Calculated properties

Al₂Au (Fm3̄m), freestanding 1.73-nm-thick (111)-oriented thin film, 15-atomic-layer slab, both surfaces Al-terminated, unrelaxed spacing of 0.87 Å to the subsurface Au layer, T = 300 K, transport along [101̄] | PBEsol on rescaled r2SCAN geometries (remark: not checked against measurements) | ballistic conductance per width (Fermi level shifted by -0.2 eV) 13.7 G₀/nm | ballistic conductance per width (Fermi level shifted by -0.1 eV) 14.2 G₀/nm | ballistic conductance per width (Fermi level shifted by +0.1 eV) 13.7 G₀/nm | ballistic conductance per width (Fermi level shifted by +0.2 eV) 12.7 G₀/nm
unsupported (001) nanosheet comprising 6 cationic layers of m-HfO₂ (P21/c), (2×1) slab cell, clean, 1 La-for-Hf and 1 F-for-O substitutions per 53 Å² surface unit cell, dopants in the surface cation plane | LDA on r2SCAN+rVV10 geometries (remark: not checked against measurements) | solution energy (taking up hexagonal La2O3 and HF and giving off monoclinic HfO2 and H2O) -3.003 eV per La | change on doping in the vacuum-level step (face near the dopants minus far face) -1.00 eV
short-circuited capacitor of (100)-oriented tetragonal HfO₂ (space group P42/nmc) with (110)-oriented platinum electrodes, 8-cation-plane film at the polar phase's lattice, pseudocubic indices, 4-fold axis in-plane ∥ the polar phase's long axis, fcc Pt strained to fit the film, abrupt single-domain | RPBE on r2SCAN+rVV10 geometries (remark: not checked against measurements; the electrode is strained by up to 6.2%; the film didn't stay uniform, so its phase and any polarization are only the starting ones; an electrode reconstructed; an electrode reconstructed in the reference capacitor) | energy relative to the same capacitor with a polar film 43 meV per formula unit
Si₀.₇₅Ge₀.₂₅(001) channel strained to Si with HfO₂/SiO₂ as gate dielectric, O atom (bonded to 2 Si at 1.66 to 1.67 Å with an angle of 164°; 2.7 Å from the defect's centre; 2.8 Å into the amorphous SiO2 from the Si0.75Ge0.25/SiO2 interface at the channel's lower face) at interstitial H (charge +1; 2.8 Å into the amorphous SiO2 from the SiO2/HfO2 interface nearest the channel's lower face) in a stack | PBEsol ΔSCF on HSE06 geometries (remark: atoms' shifts narrowly missed their lab check; one small model of the interface; the alloy is an ordered stand-in) | core-level O 1s binding-energy shift (relative to the same atom without the defect) 0.33 eV | initial-state part of the O 1s shift (relative to the same atom without the defect) 0.39 eV | final-state (screening) part of the O 1s shift (relative to the same atom without the defect) -0.06 eV
Ge(100)(2×1) with two H atoms per dimer (one on each Ge), etch step (*Ge)2GeF2 + HF(g) + HF(g) → (*Ge)GeF3 + *GeH + HF(g) (HF breaking the Ge-Ge back bond, with a second HF as the proton's relay; once the site has reacted with 1 HF), simulation cell of 1.28 nm² | rev-vdW-DF2//r2SCAN+rVV10 (remark: not checked against measurements) | co-adsorption energy of both molecules before reaction (negative if bound) -0.87 eV | reaction energy (from the separated reactants to the separated products) 0.00 eV | reaction energy (from the separated reactants to the adsorbed products, before desorption) -0.27 eV | desorption energy of the gaseous product 0.27 eV
single Sc atom on suspended h-BN monolayer with a tetravacancy centred on one N whose 6 edge atoms are substituted by O, at the first-order saddle point of the penetration path | r2SCAN+rVV10 | distance from the sheet's mid-plane 0.01 Å | Bader charge of Sc 0.82 e | Hirshfeld moment of Sc 1.24 μB | net spin moment 1 μB | shortest Sc-O distance 2.33 Å | shortest Sc-B distance 2.71 Å
amorphous In2O3, O atom (bonded to 3 In; to 4 In without the defect; 3.65 Å from the defect) at an O vacancy (charge 0; the missing O was bonded to 4 In; nearest metals In at 2.0 Å, In at 2.1 Å, In at 2.3 Å, In at 2.8 Å and In at 3.4 Å) | r2SCAN meta-GGA (remark: such values missed their lab check; a learned potential made the glass; the structure isn't a minimum in HSE06; it may ionize in a larger cell) | quadrupole coupling C_Q of ¹⁷O 5.33 MHz | field-gradient asymmetry η 0.14
bare Rh(111), ordered monolayer of the carboxylic acid C12H25NO2 (R-COOH → RCOO* + ½ H2, R = 11-aminoundecyl), 4.02 molecules per nm², 1 per cell | BEEF-vdW on rev-vdW-DF2 geometries (remark: this kind of calculation missed its lab check; such changes were mostly too negative) | change in work function on coating -1.07 eV
aqueous reaction H10F2N4Si4 (SMILES F[Si]1(F)N[SiH2]N[SiH2]N[SiH2]N1) + H3PO4 → SiF2(OP(O)(OH)2)(NHSiH2NHSiH2NHSiH2NH2), 1 M undissociated species in pure water, implicit solvent only | ωB97M-V/C-PCM//B3LYP-D4 (remark: checked against only a few measurements) | Gibbs energy of reaction at 25 °C -28.7 kJ/mol
a-Ga-Zn-O (cation ratio Ga:Zn = 2:1), O atom (bonded to 2 Ga and 1 Zn; 1.81 Å from the defect) at an O vacancy with one H 4.1 Å away (charge -1; as H on metal; the missing O was bonded to 2 Ga and 1 Zn; the metals nearest to the vacant site are Zn at 1.3 Å, Ga at 1.4 Å, Ga at 2.5 Å, Ga at 3.3 Å and Ga at 3.7 Å) | r2SCAN meta-GGA (remark: such values missed their lab check; a learned potential made the glass; metals trap two of the electrons; includes a lasting rearrangement of the glass) | quadrupole coupling C_Q of ¹⁷O 5.07 MHz | field-gradient asymmetry η 0.72
sapphire (Al₂O₃), Mg–Hf defect pair (Mg_Al–Hf_Al), most stable configuration of each charge state | DD-r2SCAN (remark: not checked against measurements) | relaxation volume (charge +1, Fermi level at the valence band top) 15.4 Å³ | relaxation volume (charge +1, Fermi level at the conduction band bottom) 23.4 Å³
clean θ-TaN(0001) (Ta-terminated), ordered monolayer of the carboxylic acid C19H38O2 (R-COOH → RCOO* + ½ H2, R = octadecyl), 3.84 molecules/nm², 2 per cell | optB88-vdW on rev-vdW-DF2 geometries (remark: not checked against measurements; the uncoated surface has a lower, rebuilt form; a carboxylate has bent over, and binds through its carbon too; a packing with broken molecules is lower, so the layer may not last) | reaction energy per molecule (from the uncoated surface and the gas, negative if favourable) -5.33 eV
bulk solid phase of MnCl₂ (R-3m), etch reaction MnCl2(s) + 2 H2(g) → MnH2(g) + 2 HCl(g) | rev-vdW-DF2//r2SCAN+rVV10 (remark: only r2SCAN+rVV10 has a lab check's verdict) | overall reaction energy per atom removed 5.57 eV
fourth transition state in the aqueous cleavage of the Si-N bond of Si(SiH3)2(NH2)-NHSiH3 (a cluster model of silicon-rich nitride) by HF2⁻, 3 further explicit waters, etchant at 1 mol/L, associative path; at this point: H transfer | B3LYP-D4/C-PCM | Si-N distance (bond to the leaving group) 2.069 Å | magnitude of the imaginary frequency 991 cm-1
hexagonal La₂O₃, N–Hf defect pair (N_O–Hf_La), charge -2, on the O site with 4 La at 2.37 to 2.45 Å, atom: O with 1 Hf at 2.23 Å, 4 La at 2.75 to 2.80 Å and 2 O at 2.81 Å, 2.2 Å from the defect | r2SCAN ΔSCF (remark: such values missed their lab check) | core-level O 1s binding-energy shift (relative to the same site in the perfect crystal) 0.02 eV | core-level O 1s binding-energy shift (relative to the mean over O's sites in the perfect crystal) -0.24 eV | initial-state part of the O 1s shift (relative to the same site in the perfect crystal) -0.02 eV | final-state (screening) part of the O 1s shift (relative to the same site in the perfect crystal) 0.04 eV
gaseous Ga(hfac), name: (hexafluoroacetylacetonato)gallium | G0W0@ωB97X-D3(BJ)//ωB97X-D3(BJ) (remark: not checked against measurements) | binding energy of occupied level 14 (counted from the highest, with levels of like energy grouped) 17.3 eV | binding energy of occupied level 15 (counted from the highest, with levels of like energy grouped) 18.7 eV | binding energy of occupied level 16 (counted from the highest, with levels of like energy grouped) 18.8 eV | binding energy of occupied level 17 (counted from the highest, with levels of like energy grouped) 20.6 eV | binding energy of occupied level 18 (counted from the highest, with levels of like energy grouped) 21.3 eV | binding energy of occupied level 19 (counted from the highest, with levels of like energy grouped) 22.3 eV
amorphous In-Ga-Zn-O (In:Ga:Zn = 3:1:1), O atom (neighbours Zn at 2.06 Å (which has 4 O), In at 2.14 Å (6 O), In at 2.20 Å (5 O), In at 2.22 Å (5 O); 2.68 Å from the defect) at an O vacancy (charge +2; the missing O was bonded to 2 In and 2 Zn; nearest metals Zn at 2.2 Å, In at 2.5 Å, Zn at 2.6 Å, In at 2.7 Å and Zn at 3.6 Å), broadened by 1 eV, energy scale aligned to the experimental peak of ZnO | r2SCAN with half a core hole (remark: such values missed their lab check; a learned potential made the glass) | onset of the O K-edge absorption (where the cross-section reaches 0.25 Mb) 531.39 eV | centroid of the O K-edge absorption (over 528 to 548 eV) 538.08 eV | peak energy of the O K-edge absorption (1st of 3 peaks) 534.0 eV | peak energy of the O K-edge absorption (2nd of 3 peaks) 537.3 eV | peak energy of the O K-edge absorption (3rd of 3 peaks) 539.0 eV
HfO₄Zr (Pc), Y atom occupying a Hf lattice site, polar orthorhombic phase, Hf and Zr in alternate (001) planes, charge 0, spin 1/2, about C1 symmetry, nucleus: Zr with 7 O at 2.03 to 2.29 Å, 2.29 Å from the atom with the most spin | HSE06 hybrid DFT (remark: a lower, rearranged state exists; the defect's images may have set the spin's place; the isotropic part is numerically unsure by about 3 MHz; the isotropic part lacks core polarization) | isotropic ⁹¹Zr hyperfine coupling a 4.71 MHz
α-PdCl₂ (110), reaction Pd(en)* + 2 Cl* → Pd vacancy + PdCl2(en)(g) (en = ethylenediamine) at a top Pd atom (originally bonded to 4 Cl), surface area of 1.55 nm² per cell | rev-vdW-DF2//r2SCAN+rVV10 (remark: not checked against measurements) | desorption energy of the etch product 3.13 eV
gaseous HfCl3(StBu), name: (tert-butanethiolato)trichlorohafnium | G0W0@ωB97X-D3(BJ)//ωB97X-D3(BJ) (remark: not checked against measurements) | binding energy of occupied level 1 (counted from the highest, with levels of like energy grouped) 9.6 eV | binding energy of occupied level 2 (counted from the highest, with levels of like energy grouped) 10.4 eV | binding energy of occupied level 3 (counted from the highest, with levels of like energy grouped) 11.7 eV | binding energy of occupied level 4 (counted from the highest, with levels of like energy grouped) 11.9 eV | binding energy of occupied level 5 (counted from the highest, with levels of like energy grouped) 12.1 eV | binding energy of occupied level 6 (counted from the highest, with levels of like energy grouped) 12.5 eV
amorphous In-Zn oxide (In:Zn = 2:1), O atom (bonded to 3 In and 1 Zn; 2.99 Å from the defect) at an O vacancy holding one H (charge -1; as H on metal; the missing O was bonded to 3 In; nearest metals In at 1.8 Å, In at 2.0 Å, In at 3.0 Å, In at 3.5 Å and Zn at 3.5 Å) | r2SCAN meta-GGA (remark: such values missed their lab check; a learned potential made the glass; it may ionize in a larger cell; metals trap two of the electrons, and in HSE06 such forms are almost never as stable as charge +1; includes a lasting rearrangement of the glass) | quadrupole coupling C_Q of ¹⁷O 2.45 MHz | field-gradient asymmetry η 0.52
GaInO₄Zn (P2/m), Au atom occupying a Ga lattice site, Ga and Zn ordered in rows, charge -1, spin 1/2, about Cs symmetry, nucleus: O with 1 Ga at 1.91 Å, 2 Zn at 2.03 Å and 1 Au at 2.14 Å, 2.14 Å from the atom with the most spin | HSE06 hybrid DFT | isotropic ¹⁷O hyperfine coupling a -52.0 MHz | axial ¹⁷O hyperfine coupling b (A∥ = a + 2b) -19.2 MHz | quadrupole coupling eQVzz/h of ¹⁷O -2.02 MHz | field-gradient asymmetry η 0.88 | net spin on the atom (in its Voronoi cell) 0.113 electrons | net s spin on the atom (in its PAW sphere) 0.007 electrons
tetragonal (P42/nmc) HfO2 with La on 6.25% of the cation sites and Ta on 6.25% of the cation sites, clamped to the polar phase's (001) plane at 0% biaxial strain, in its own lowest orientation, one quasi-random Hf28La2Ta2O64 cell | DFT (PBEsol) (remark: the same calculation in r2SCAN+rVV10 missed its lab check; the tetragonal cell is distorted, and is tetragonal only on average) | energy relative to the polar Pca21 film 37.8 meV per formula unit
Si, Cr–Au defect pair (Crᵢ–Au_Si), charge +1, spin 1, about C3v symmetry, nucleus: Si with 4 Si at 2.35 to 2.36 Å, 8.21 Å from the atom with the most spin, mean of 3 alike | HSE06 hybrid DFT (remark: may be spin-contaminated; the isotropic part lacks core polarization) | isotropic ²⁹Si hyperfine coupling a 6.83 MHz | axial ²⁹Si hyperfine coupling b (A∥ = a + 2b) 2.33 MHz